DFT results

formula  space group  system  method  remark  frequency of the lowest Γ-point optical mode (negative values denote imaginary frequencies) [cm^-1]
Ba2AuCu  Fm-3m  -  SevenNet-l3i5 (machine-learned potential)  -  41.93
Al2RhSrZn  I4mm, No. 107  -  HSEsol  -  109.5
C3In2N6  C2/m, No. 12  +3% uniaxial strain parallel to [100]  PBEsol  -  11.43
LaNiPtZn  R3m, No. 160  -  r2SCAN  doubtful: differences from other cells or methods may come from unequal k-meshes, smearings or other settings  75.07